Computed values

r²SCAN predicts that MgRhIn2(001) (space group Cmcm) (16.8 Å film) has an average DOS within approximately ±0.2 eV of the Fermi level of 0.475 states/eV per atom.